Q: What does LAK with a full core hole on r2SCAN geometries give for an O atom (neighbours Ga at 1.88 Å (which has 5 O), In at 2.08 Å (5 O), In at 2.10 Å (6 O)) in amorphous multicomponent oxide with In, Ga and Zn cations in a mole ratio of 3:2:1 (sample 8, generated by quenching, no defect introduced, smeared by 1 eV, energy axis anchored to the peak position measured for ZnO) (remark: such values missed their lab check; a learned potential made the glass)?
A: The onset of the O K-edge absorption (where the cross-section reaches 0.25 Mb) is 531.60 eV, the centroid of the O K-edge absorption (over 528 to 548 eV) is 538.56 eV, the peak energy of the O K-edge absorption (1st of 4 peaks) is 533.3 eV, the peak energy of the O K-edge absorption (2nd of 4 peaks) is 535.6 eV, the peak energy of the O K-edge absorption (3rd of 4 peaks) is 537.9 eV and the peak energy of the O K-edge absorption (4th of 4 peaks) is 540.4 eV.

Q: What does LAK with a full core hole on r2SCAN geometries give for an O atom (neighbours Zn at 1.93 Å (which has 4 O), In at 2.06 Å (5 O), In at 2.19 Å (6 O), In at 2.52 Å (5 O)) in amorphous In-Zn oxide (In:Zn = 1:1) (defect-free, quenched sample 6, rearranged to a lower form, 1 eV broadening, energy scale calibrated to ZnO's measured peak) (remark: such values missed their lab check; a learned potential made the glass)?
A: The onset of the O K-edge absorption (where the cross-section reaches 0.25 Mb) is 530.76 eV, the centroid of the O K-edge absorption (over 528 to 548 eV) is 538.28 eV, the peak energy of the O K-edge absorption (1st of 4 peaks) is 532.4 eV, the peak energy of the O K-edge absorption (2nd of 4 peaks) is 534.0 eV, the peak energy of the O K-edge absorption (3rd of 4 peaks) is 538.8 eV and the peak energy of the O K-edge absorption (4th of 4 peaks) is 545.0 eV.

Task: estimate the r2SCAN with half a core hole result for an O atom (neighbours Ga at 1.87 Å (which has 4 O), Zn at 1.98 Å (4 O), Zn at 2.00 Å (4 O), Zn at 2.09 Å (4 O)) in amorphous GaZnO_x (Ga/Zn = 1/2) (sample 2, generated by quenching, no defect introduced, smeared by 1 eV, energy axis anchored to the peak position measured for ZnO) (remark: such values missed their lab check; a learned potential made the glass).
Answer: onset of the O K-edge absorption (where the cross-section reaches 0.25 Mb) 532.59 eV, centroid of the O K-edge absorption (over 528 to 548 eV) 538.95 eV and peak energy of the O K-edge absorption (the only peak) 537.3 eV

Q: What does r2SCAN with a full core hole give for an O atom (of a hydroxyl; neighbours Ga at 1.95 Å (which has 5 O), In at 2.12 Å (6 O); H at 0.982 Å; 0.98 Å from the defect) at interstitial H (charge +1; as a hydroxyl; nearest metals Ga at 2.3 Å, Ga at 2.6 Å, In at 2.8 Å, Zn at 2.9 Å and In at 3.0 Å) in a-InGaZnO4 (cooling rate 3 K/ps) (1 eV broadening, energies calibrated against the measured ZnO peak) (remark: such values missed their lab check; a learned potential made the glass; includes a lasting rearrangement of the glass)?
A: The onset of the O K-edge absorption (where the cross-section reaches 0.25 Mb) is 533.43 eV, the centroid of the O K-edge absorption (over 528 to 548 eV) is 539.68 eV, the peak energy of the O K-edge absorption (1st of 2 peaks) is 535.5 eV and the peak energy of the O K-edge absorption (2nd of 2 peaks) is 538.4 eV.

Q: What does r2SCAN with half a core hole give for an O atom (neighbours Zn at 1.95 Å (which has 4 O), Zn at 1.97 Å (4 O), Zn at 1.97 Å (4 O), Zn at 2.00 Å (4 O)) in amorphous Ga-Zn oxide (Ga:Zn = 1:5) (defect-free, quenched sample 2, 1 eV broadening, energy scale calibrated to ZnO's measured peak) (remark: such values missed their lab check; a learned potential made the glass)?
A: The onset of the O K-edge absorption (where the cross-section reaches 0.25 Mb) is 532.38 eV, the centroid of the O K-edge absorption (over 528 to 548 eV) is 538.72 eV, the peak energy of the O K-edge absorption (1st of 2 peaks) is 536.7 eV and the peak energy of the O K-edge absorption (2nd of 2 peaks) is 540.1 eV.

Task: estimate the LAK with a full core hole on r2SCAN geometries result for an O atom (neighbours Ga at 1.84 Å (which has 4 O), Ga at 1.86 Å (5 O), Zn at 1.92 Å (5 O)) in amorphous multicomponent oxide with In, Ga and Zn cations in a mole ratio of 2:3:1 (sample 2, generated by quenching, no defect introduced, smeared by 1 eV, energy axis anchored to the peak position measured for ZnO) (remark: such values missed their lab check; a learned potential made the glass).
Answer: onset of the O K-edge absorption (where the cross-section reaches 0.25 Mb) 532.76 eV, centroid of the O K-edge absorption (over 528 to 548 eV) 538.82 eV, peak energy of the O K-edge absorption (1st of 3 peaks) 534.6 eV, peak energy of the O K-edge absorption (2nd of 3 peaks) 538.1 eV and peak energy of the O K-edge absorption (3rd of 3 peaks) 540.0 eV

Task: estimate the r2SCAN with half a core hole result for an O atom (of a hydroxyl; neighbours Ga at 1.97 Å (which has 4 O), Ga at 1.97 Å (5 O); H at 0.983 Å; 0.98 Å from the defect) at interstitial H (charge +1; as a hydroxyl; nearest metals Ga at 2.4 Å, Ga at 2.4 Å, Ga at 2.7 Å, In at 3.1 Å and Ga at 3.1 Å) in amorphous multicomponent oxide with In, Ga and Zn cations in a mole ratio of 1:4:1 (1 eV broadening, energies calibrated against the measured ZnO peak) (remark: such values missed their lab check; a learned potential made the glass).
Answer: onset of the O K-edge absorption (where the cross-section reaches 0.25 Mb) 534.08 eV, centroid of the O K-edge absorption (over 528 to 548 eV) 540.32 eV, peak energy of the O K-edge absorption (1st of 2 peaks) 539.3 eV and peak energy of the O K-edge absorption (2nd of 2 peaks) 546.4 eV

Task: estimate the r2SCAN with half a core hole result for an O atom (neighbours Zn at 2.05 Å (which has 5 O), In at 2.12 Å (6 O), In at 2.20 Å (6 O), In at 2.28 Å (6 O)) in amorphous InZnO_x (In/Zn = 5/1) (sample 1, generated by quenching, no defect introduced, smeared by 1 eV, energy axis anchored to the peak position measured for ZnO) (remark: such values missed their lab check; a learned potential made the glass).
Answer: onset of the O K-edge absorption (where the cross-section reaches 0.25 Mb) 531.38 eV, centroid of the O K-edge absorption (over 528 to 548 eV) 538.28 eV, peak energy of the O K-edge absorption (1st of 3 peaks) 533.1 eV, peak energy of the O K-edge absorption (2nd of 3 peaks) 534.9 eV and peak energy of the O K-edge absorption (3rd of 3 peaks) 537.7 eV

Q: What does LAK with a full core hole on r2SCAN geometries give for an O atom (neighbours Ga at 1.86 Å (which has 5 O), In at 2.01 Å (5 O), In at 2.21 Å (5 O)) in amorphous InGaO_x (In/Ga = 1/2) (sample 2, generated by quenching, no defect introduced, smeared by 1 eV, energy axis anchored to the peak position measured for ZnO) (remark: such values missed their lab check; a learned potential made the glass)?
A: The onset of the O K-edge absorption (where the cross-section reaches 0.25 Mb) is 531.44 eV, the centroid of the O K-edge absorption (over 528 to 548 eV) is 538.28 eV, the peak energy of the O K-edge absorption (1st of 4 peaks) is 532.6 eV, the peak energy of the O K-edge absorption (2nd of 4 peaks) is 534.5 eV, the peak energy of the O K-edge absorption (3rd of 4 peaks) is 537.5 eV and the peak energy of the O K-edge absorption (4th of 4 peaks) is 540.1 eV.

Task: estimate the r2SCAN with half a core hole result for an O atom (neighbours Zn at 1.95 Å (which has 4 O), Zn at 2.18 Å (5 O), Zn at 2.21 Å (5 O), In at 2.29 Å (6 O)) in amorphous multicomponent oxide with In, Ga and Zn cations in a mole ratio of 5:1:6 (sample 5, generated by quenching, no defect introduced, smeared by 1 eV, energy axis anchored to the peak position measured for ZnO) (remark: such values missed their lab check; a learned potential made the glass).
Answer: onset of the O K-edge absorption (where the cross-section reaches 0.25 Mb) 531.20 eV, centroid of the O K-edge absorption (over 528 to 548 eV) 538.09 eV, peak energy of the O K-edge absorption (1st of 4 peaks) 534.9 eV, peak energy of the O K-edge absorption (2nd of 4 peaks) 536.9 eV, peak energy of the O K-edge absorption (3rd of 4 peaks) 538.9 eV and peak energy of the O K-edge absorption (4th of 4 peaks) 544.0 eV

Q: What does r2SCAN with a full core hole give for an O atom (neighbours Zn at 1.87 Å (which has 3 O), Zn at 1.98 Å (4 O), Zn at 2.04 Å (4 O), Zn at 2.07 Å (5 O); 2.93 Å from the defect) at an O vacancy (charge +2; the missing O was bonded to 2 Ga and 1 Zn; nearest metals Ga at 1.4 Å, Zn at 2.2 Å, Ga at 2.5 Å, Zn at 2.7 Å and Zn at 2.8 Å) in amorphous multicomponent oxide with In, Ga and Zn cations in a mole ratio of 2:1:3 (1 eV broadening, energies calibrated against the measured ZnO peak) (remark: such values missed their lab check; a learned potential made the glass; includes a lasting rearrangement of the glass)?
A: The onset of the O K-edge absorption (where the cross-section reaches 0.25 Mb) is 532.12 eV, the centroid of the O K-edge absorption (over 528 to 548 eV) is 538.64 eV, the peak energy of the O K-edge absorption (1st of 3 peaks) is 533.6 eV, the peak energy of the O K-edge absorption (2nd of 3 peaks) is 535.9 eV and the peak energy of the O K-edge absorption (3rd of 3 peaks) is 543.4 eV.

Q: What does LAK with a full core hole on r2SCAN geometries give for an O atom (neighbours In at 2.09 Å (which has 6 O), In at 2.17 Å (6 O), In at 2.22 Å (6 O)) in amorphous InGaO_x (In/Ga = 2/1) (sample 8, generated by quenching, no defect introduced, smeared by 1 eV, energy axis anchored to the peak position measured for ZnO) (remark: such values missed their lab check; a learned potential made the glass)?
A: The onset of the O K-edge absorption (where the cross-section reaches 0.25 Mb) is 530.49 eV, the centroid of the O K-edge absorption (over 528 to 548 eV) is 538.10 eV, the peak energy of the O K-edge absorption (1st of 3 peaks) is 532.1 eV, the peak energy of the O K-edge absorption (2nd of 3 peaks) is 537.0 eV and the peak energy of the O K-edge absorption (3rd of 3 peaks) is 544.2 eV.

Task: estimate the r2SCAN with a full core hole result for an O atom (neighbours Ga at 1.80 Å (which has 4 O), Ga at 1.84 Å (4 O), Ga at 2.10 Å (5 O); 2.5 Å from the defect) at an O vacancy (charge 0; the missing O was bonded to 4 Ga; nearest metals Ga at 1.2 Å, Ga at 1.7 Å, Ga at 2.2 Å, Ga at 2.5 Å and Ga at 3.5 Å) in amorphous Ga2O3 (1 eV broadening, energies calibrated against the measured ZnO peak) (remark: such values missed their lab check; a learned potential made the glass).
Answer: onset of the O K-edge absorption (where the cross-section reaches 0.25 Mb) 532.49 eV, centroid of the O K-edge absorption (over 528 to 548 eV) 538.87 eV, peak energy of the O K-edge absorption (1st of 4 peaks) 533.8 eV, peak energy of the O K-edge absorption (2nd of 4 peaks) 536.7 eV, peak energy of the O K-edge absorption (3rd of 4 peaks) 543.3 eV and peak energy of the O K-edge absorption (4th of 4 peaks) 546.7 eV

Q: What does r2SCAN with a full core hole give for an O atom (of a hydroxyl; neighbours In at 2.15 Å (which has 5 O), In at 2.34 Å (6 O), In at 2.52 Å (5 O); H at 0.978 Å; 0.98 Å from the defect) at interstitial H (charge +1; as a hydroxyl; nearest metals In at 2.6 Å, In at 2.7 Å, In at 2.8 Å, In at 2.9 Å and Ga at 3.1 Å) in amorphous In-Ga-Zn oxide (In:Ga:Zn = 4:2:3) (1 eV broadening, energy scale calibrated to ZnO's measured peak) (remark: such values missed their lab check; a learned potential made the glass)?
A: The onset of the O K-edge absorption (where the cross-section reaches 0.25 Mb) is 533.24 eV, the centroid of the O K-edge absorption (over 528 to 548 eV) is 538.99 eV, the peak energy of the O K-edge absorption (1st of 2 peaks) is 537.5 eV and the peak energy of the O K-edge absorption (2nd of 2 peaks) is 547.2 eV.

Task: estimate the LAK with a full core hole on r2SCAN geometries result for an O atom (neighbours Ga at 1.83 Å (which has 4 O), Ga at 1.91 Å (5 O), Zn at 2.03 Å (5 O)) in amorphous GaZnO_x (Ga/Zn = 5/1) (sample 6, generated by quenching, no defect introduced, smeared by 1 eV, energy axis anchored to the peak position measured for ZnO) (remark: such values missed their lab check; a learned potential made the glass).
Answer: onset of the O K-edge absorption (where the cross-section reaches 0.25 Mb) 532.07 eV, centroid of the O K-edge absorption (over 528 to 548 eV) 538.62 eV, peak energy of the O K-edge absorption (1st of 3 peaks) 533.7 eV, peak energy of the O K-edge absorption (2nd of 3 peaks) 537.5 eV and peak energy of the O K-edge absorption (3rd of 3 peaks) 541.2 eV

Task: estimate the LAK with a full core hole on r2SCAN geometries result for an O atom (of a hydroxyl; neighbours Zn at 1.99 Å (which has 4 O), In at 2.17 Å (6 O), Ga at 2.27 Å (5 O); H at 0.982 Å; 0.98 Å from the defect) at interstitial H (charge +1; as a hydroxyl; nearest metals Zn at 2.3 Å, Ga at 2.6 Å, Ga at 2.7 Å, In at 2.9 Å and Zn at 2.9 Å) in amorphous multicomponent oxide with In, Ga and Zn cations in a mole ratio of 1:1:4 (1 eV broadening, energies calibrated against the measured ZnO peak) (remark: such values missed their lab check; a learned potential made the glass).
Answer: onset of the O K-edge absorption (where the cross-section reaches 0.25 Mb) 533.79 eV, centroid of the O K-edge absorption (over 528 to 548 eV) 539.42 eV, peak energy of the O K-edge absorption (1st of 3 peaks) 536.2 eV, peak energy of the O K-edge absorption (2nd of 3 peaks) 538.5 eV and peak energy of the O K-edge absorption (3rd of 3 peaks) 543.3 eV

Task: estimate the r2SCAN with half a core hole result for an O atom (neighbours Ga at 1.89 Å (which has 5 O), Ga at 1.89 Å (4 O), In at 2.10 Å (5 O)) in amorphous In-Ga oxide (In:Ga = 1:1) (defect-free, quenched sample 6, 1 eV broadening, energy scale calibrated to ZnO's measured peak) (remark: such values missed their lab check; a learned potential made the glass).
Answer: onset of the O K-edge absorption (where the cross-section reaches 0.25 Mb) 531.93 eV, centroid of the O K-edge absorption (over 528 to 548 eV) 538.93 eV, peak energy of the O K-edge absorption (1st of 2 peaks) 534.7 eV and peak energy of the O K-edge absorption (2nd of 2 peaks) 538.4 eV

Q: What does LAK with a full core hole on r2SCAN geometries give for an O atom (neighbours In at 2.16 Å (which has 5 O), In at 2.18 Å (5 O), Zn at 2.22 Å (5 O), In at 2.29 Å (6 O); 2.15 Å from the defect) at an O vacancy (charge +2; the missing O was bonded to 2 In and 1 Zn; nearest metals Zn at 1.7 Å, In at 2.5 Å, In at 2.6 Å, In at 3.4 Å and In at 3.5 Å) in amorphous In-Ga-Zn oxide (In:Ga:Zn = 10:1:1) (1 eV broadening, energy scale calibrated to ZnO's measured peak) (remark: such values missed their lab check; a learned potential made the glass)?
A: The onset of the O K-edge absorption (where the cross-section reaches 0.25 Mb) is 531.06 eV, the centroid of the O K-edge absorption (over 528 to 548 eV) is 537.89 eV, the peak energy of the O K-edge absorption (1st of 3 peaks) is 532.9 eV, the peak energy of the O K-edge absorption (2nd of 3 peaks) is 537.2 eV and the peak energy of the O K-edge absorption (3rd of 3 peaks) is 539.4 eV.

Q: What does r2SCAN with half a core hole give for an O atom (neighbours In at 2.14 Å (which has 5 O), In at 2.19 Å (5 O), In at 2.24 Å (6 O), In at 2.28 Å (6 O)) in amorphous InZnO_x (In/Zn = 2/1) (sample 1, generated by quenching, no defect introduced, smeared by 1 eV, energy axis anchored to the peak position measured for ZnO) (remark: such values missed their lab check; a learned potential made the glass)?
A: The onset of the O K-edge absorption (where the cross-section reaches 0.25 Mb) is 531.49 eV, the centroid of the O K-edge absorption (over 528 to 548 eV) is 538.17 eV, the peak energy of the O K-edge absorption (1st of 3 peaks) is 534.1 eV, the peak energy of the O K-edge absorption (2nd of 3 peaks) is 536.8 eV and the peak energy of the O K-edge absorption (3rd of 3 peaks) is 542.3 eV.

Q: What does r2SCAN with a full core hole give for an O atom (of a hydroxyl; neighbours Zn at 1.90 Å (which has 4 O), Zn at 2.06 Å (4 O), In at 2.32 Å (6 O); H at 1.008 Å; 1.01 Å from the defect) at interstitial H (charge +1; as a hydroxyl; nearest metals Zn at 2.4 Å, Zn at 2.6 Å, Zn at 2.8 Å, Ga at 2.9 Å and In at 3.0 Å) in amorphous multicomponent oxide with In, Ga and Zn cations in a mole ratio of 1:1:2 (1 eV broadening, energies calibrated against the measured ZnO peak) (remark: such values missed their lab check; a learned potential made the glass; includes a lasting rearrangement of the glass)?
A: The onset of the O K-edge absorption (where the cross-section reaches 0.25 Mb) is 533.76 eV, the centroid of the O K-edge absorption (over 528 to 548 eV) is 539.67 eV, the peak energy of the O K-edge absorption (1st of 4 peaks) is 535.2 eV, the peak energy of the O K-edge absorption (2nd of 4 peaks) is 539.6 eV, the peak energy of the O K-edge absorption (3rd of 4 peaks) is 541.8 eV and the peak energy of the O K-edge absorption (4th of 4 peaks) is 545.1 eV.

Task: estimate the LAK with a full core hole on r2SCAN geometries result for an O atom (neighbours Zn at 2.02 Å (which has 4 O), Zn at 2.04 Å (4 O), In at 2.09 Å (5 O), In at 2.16 Å (6 O)) in amorphous In-Zn oxide (In:Zn = 1:2) (defect-free, quenched sample 1, 1 eV broadening, energy scale calibrated to ZnO's measured peak) (remark: such values missed their lab check; a learned potential made the glass).
Answer: onset of the O K-edge absorption (where the cross-section reaches 0.25 Mb) 532.14 eV, centroid of the O K-edge absorption (over 528 to 548 eV) 538.45 eV, peak energy of the O K-edge absorption (1st of 3 peaks) 534.0 eV, peak energy of the O K-edge absorption (2nd of 3 peaks) 537.2 eV and peak energy of the O K-edge absorption (3rd of 3 peaks) 545.8 eV

Q: What does r2SCAN with half a core hole give for an O atom (neighbours Ga at 1.89 Å (which has 4 O), In at 2.17 Å (6 O), In at 2.20 Å (6 O), In at 2.29 Å (5 O)) in amorphous multicomponent oxide with In, Ga and Zn cations in a mole ratio of 3:1:1 (sample 6, generated by quenching, no defect introduced, smeared by 1 eV, energy axis anchored to the peak position measured for ZnO) (remark: such values missed their lab check; a learned potential made the glass)?
A: The onset of the O K-edge absorption (where the cross-section reaches 0.25 Mb) is 531.59 eV, the centroid of the O K-edge absorption (over 528 to 548 eV) is 538.99 eV, the peak energy of the O K-edge absorption (1st of 3 peaks) is 533.7 eV, the peak energy of the O K-edge absorption (2nd of 3 peaks) is 538.1 eV and the peak energy of the O K-edge absorption (3rd of 3 peaks) is 544.0 eV.

Task: estimate the r2SCAN with half a core hole result for the mean spectrum of 8 random O atoms in amorphous In-Zn oxide (In:Zn = 1:3) (defect-free, quenched sample 5, 1 eV broadening, energy scale calibrated to ZnO's measured peak) (remark: such values missed their lab check; a learned potential made the glass).
Answer: onset of the O K-edge absorption (where the cross-section reaches 0.25 Mb) 531.73 eV, centroid of the O K-edge absorption (over 528 to 548 eV) 538.74 eV and peak energy of the O K-edge absorption (the only peak) 536.4 eV

Task: estimate the LAK with a full core hole on r2SCAN geometries result for an O atom (neighbours Ga at 1.89 Å (which has 4 O), Ga at 1.90 Å (4 O), Zn at 2.14 Å (4 O), Zn at 2.28 Å (5 O)) in amorphous Ga-Zn oxide (Ga:Zn = 1:1) (defect-free, quenched sample 4, 1 eV broadening, energy scale calibrated to ZnO's measured peak) (remark: such values missed their lab check; a learned potential made the glass).
Answer: onset of the O K-edge absorption (where the cross-section reaches 0.25 Mb) 532.68 eV, centroid of the O K-edge absorption (over 528 to 548 eV) 538.29 eV, peak energy of the O K-edge absorption (1st of 2 peaks) 535.2 eV and peak energy of the O K-edge absorption (2nd of 2 peaks) 537.4 eV

Q: What does LAK with a full core hole on r2SCAN geometries give for an O atom (neighbours In at 2.06 Å (which has 5 O), In at 2.15 Å (5 O), In at 2.20 Å (5 O), In at 2.33 Å (6 O)) in amorphous In2O3 (sample 6, generated by quenching, no defect introduced, smeared by 1 eV, energy axis anchored to the peak position measured for ZnO) (remark: such values missed their lab check; a learned potential made the glass)?
A: The onset of the O K-edge absorption (where the cross-section reaches 0.25 Mb) is 531.51 eV, the centroid of the O K-edge absorption (over 528 to 548 eV) is 538.32 eV, the peak energy of the O K-edge absorption (1st of 2 peaks) is 533.1 eV and the peak energy of the O K-edge absorption (2nd of 2 peaks) is 538.3 eV.

Q: What does LAK with a full core hole on r2SCAN geometries give for an O atom (neighbours Zn at 1.91 Å (which has 4 O), Zn at 1.92 Å (4 O), In at 2.07 Å (5 O)) in amorphous multicomponent oxide with In, Ga and Zn cations in a mole ratio of 3:1:2 (sample 5, generated by quenching, no defect introduced, smeared by 1 eV, energy axis anchored to the peak position measured for ZnO) (remark: such values missed their lab check; a learned potential made the glass)?
A: The onset of the O K-edge absorption (where the cross-section reaches 0.25 Mb) is 531.47 eV, the centroid of the O K-edge absorption (over 528 to 548 eV) is 538.36 eV, the peak energy of the O K-edge absorption (1st of 2 peaks) is 536.4 eV and the peak energy of the O K-edge absorption (2nd of 2 peaks) is 539.4 eV.

Q: What does LAK with a full core hole on r2SCAN geometries give for an O atom (neighbours Ga at 1.86 Å (which has 5 O), In at 2.03 Å (5 O), In at 2.20 Å (6 O)) in amorphous multicomponent oxide with In, Ga and Zn cations in a mole ratio of 1:3:2 (sample 5, generated by quenching, no defect introduced, smeared by 1 eV, energy axis anchored to the peak position measured for ZnO) (remark: such values missed their lab check; a learned potential made the glass)?
A: The onset of the O K-edge absorption (where the cross-section reaches 0.25 Mb) is 531.58 eV, the centroid of the O K-edge absorption (over 528 to 548 eV) is 538.79 eV, the peak energy of the O K-edge absorption (1st of 3 peaks) is 533.0 eV, the peak energy of the O K-edge absorption (2nd of 3 peaks) is 538.5 eV and the peak energy of the O K-edge absorption (3rd of 3 peaks) is 541.1 eV.